Simulation summary

With r2SCAN+U+rVV10, we obtain for Li7Fe2O2Cl9 (Immm) a net moment of 0.00 μB per atom.

Calculations on NaLi2PO4 (Cmc2_1) with HSE06 yield a calculated least direct gap of 7.13 eV.

With HSEsol, we obtain for CsInSn2Te6 (P-31m) a calculated band gap of 0.41 eV.

Calculations on Co3Ni7Si2 (P-3m1) with r2SCAN yield a volume of 10.5 Å³ per atom.